DFT results

Q: What does B2GP-PLYP-D3(BJ)//ωB97X-D3(BJ) give for the gas-phase ion-pair formation e⁻ + Fe(C2H4)(CO)3 → Fe(C2H4)(CO)2⁻ + CO⁺ + e⁻ (remark: not checked against measurements; a ground state's spin is unsure; spin-contaminated)?
A: The thermochemical threshold energy at 0 K is 14.06 eV.

Task: estimate the r²SCAN+rVV10 result for one Ag atom on a free-standing pristine WSe₂ monolayer with the trigonal prismatic 1H structure (saddle-point geometry for through-sheet diffusion).
Answer: distance from the sheet's mid-plane 0.00 Å, Bader charge of Ag 0.06 e, Hirshfeld moment of Ag 0.03 μB, net spin moment 1 μB, shortest Ag-Se distance 2.50 Å and shortest Ag-W distance 2.52 Å

Q: What does r²SCAN give for an O atom (bonded to 1 Ga and 2 Zn; 3.62 Å from the defect) at interstitial H (charge -1; as a hydroxyl; nearest metals Zn at 2.3 Å, Zn at 2.4 Å, Ga at 2.4 Å, Zn at 2.7 Å and Zn at 2.9 Å) in a-In–Ga–Zn–O with cation ratio In:Ga:Zn = 1:3:6 (remark: not checked against measurements; a learned potential made the glass; metals trap two of the electrons, and in HSE06 such forms are almost never as stable as charge +1; without the cell's charged background, about 0.2 eV higher per unit of positive charge; with the core hole its sign may differ)?
A: The initial-state O 1s binding-energy shift (relative to its element's mean in the defect-free film) is 0.23 eV and the initial-state O 1s binding-energy shift (relative to the same atom without the defect) is -0.11 eV.

Task: estimate the RPBE//rev-vdW-DF2 result for an adlayer of CH on Si/Ti-terminated Ti5Si3(0001) (1.44 nm² cell) (remark: not checked against measurements; its magnetic state may differ from rev-vdW-DF2's; the program warned about an electronic state).
Answer: mean formation energy per adsorbate (2.8 per nm², against CH4(g) and H2(g)) 0.98 eV, mean formation energy per adsorbate (4.2 per nm², against CH4(g) and H2(g)) 1.18 eV, mean formation energy per adsorbate (6.3 per nm², against CH4(g) and H2(g)) 1.37 eV and mean formation energy per adsorbate (8.3 per nm², against CH4(g) and H2(g)) 1.55 eV

Q: What does rev-vdW-DF2 on r²SCAN+rVV10 geometries give for the reaction Si-CH3 + CH3OH → Si-OCH3 + CH4 of one molecule with one Si-CH3 bond in amorphous Si₃₆N₂₂C₂₈H₅₄ (SiCN:H, [H] = 39 at.%) (a single typical 1.87 Å bond between the attacked Si (bound to 1 N, 3 C) and the leaving C (bound to 3 H, 1 Si, angles to the bond 111°, 111°, 112°)) (remark: the same calculation in r2SCAN+rVV10 missed its lab check on reaction energies; the glass is a bond-switching model)?
A: The reaction energy (from the free gas and the empty glass, with the by-product removed to the gas, negative if favourable) is -1.28 eV.

Q: What does HSE06 (relaxed in HSE06) + transition-state theory with r²SCAN prefactors give for V_O defect in amorphous Ga-Zn oxide, Ga/Zn = 5/1 (S3 (174-atom structural model)) (remark: a learned potential made the glass; not checked against measurements; corrected for the glass's own relaxation)?
A: The log10 of the defect's diffusivity in cm²/s (at 100 °C, Fermi level at the conduction band minimum, with trapping at charge 0) is -29.5, the log10 of the defect's diffusivity in cm²/s (at 200 °C, Fermi level at the conduction band minimum, with trapping at charge 0) is -23.2, the log10 of the defect's diffusivity in cm²/s (at 300 °C, Fermi level at the conduction band minimum, with trapping at charge 0) is -19.1 and the log10 of the defect's diffusivity in cm²/s (at 400 °C, Fermi level at the conduction band minimum, with trapping at charge 0) is -16.2.

Q: What does r²SCAN give for Ca-doped polar orthorhombic HfO₂ (Pca2₁) with Ca on 3.12% of cation sites and charge-compensating vacancies on 1.56% of O sites (biaxially strained (-3%) (001) film, single Hf₃₁CaO₆₃ SQS, coherent polarization reversal, O-crossing path through Pbcm (cation planes traversed)) (remark: not checked against measurements)?
A: The switching barrier is 137.1 meV per formula unit, the energy of the reversed state relative to the start, with the dopants left in place is -0.1 meV per formula unit and the spontaneous polarization (half the charge switched along c) is 65.8 μC/cm².

Task: estimate the r²SCAN+rVV10 result for the etch step HCl(g) → Cl (on 3 W) + H (on 3 W) (HCl breaking its H-Cl bond) on bare WC(0001), ending in W (A = 0.88 nm² per surface cell).
Answer: zero-point correction to the reaction energy (from the separated reactants to the product) 0.04 eV

Task: estimate the r²SCAN with HSE06 band edges result for W_{Sc} in cubic scandium oxide (space group Ia3̄, cubic) (substitutional 8a site bonded to 6 O, mean bond length at the site 2.12 Å, chemical-potential limit that minimises the formation energy, μ_W − μ_W(elemental) = 0 eV, μ_Sc − μ_Sc(elemental) = -4.76 eV) (remark: not checked against measurements).
Answer: formation energy with Fermi level at valence band top (charge +3) -8.27 eV, formation energy with Fermi level at valence band top (charge +2) -5.67 eV, formation energy with Fermi level at valence band top (charge +1) -2.24 eV, formation energy with Fermi level at valence band top (charge 0) 1.66 eV, formation energy with Fermi level at valence band top (charge -1) 6.85 eV and formation energy with Fermi level in mid gap 0.02 eV

Q: What does r²SCAN-D4//ωB97X-D3(BJ) give for the gas-phase dissociative ionization e⁻ + GaCl3(OMe2) → GaCl2(OMe2) + Cl⁺ + 2 e⁻ (remark: not checked against measurements)?
A: The thermochemical threshold energy at 0 K is 17.39 eV.

Task: estimate the rev-vdW-DF2 result for the reaction of adsorbed TaI₂ with adsorbed H to form adsorbed TaI and adsorbed HI on the Si-terminated (101̄2) facet of TaSi₂ (remark: this method puts whole depositions too far uphill; the surface itself rearranges).
Answer: reaction energy (each species adsorbed separately) 1.63 eV

Task: estimate the HSE result for nitrogen vacancy (V_N) in the vicinity of the Si₃N₄/Si(001) interface (layer: amorphous Si₃N₄, distance from interface 2: 4.3 Å, bonded atoms: 3 Si) (remark: one site in one model; this method missed its lab check).
Answer: vertical level above valence band of Si (charge 0 to +1) -0.27 eV, relaxation energy after the vertical transition (charge 0 to +1) 0.88 eV and mass-weighted displacement ΔQ between the charge states (+1/0) 3.3 amu^½ Å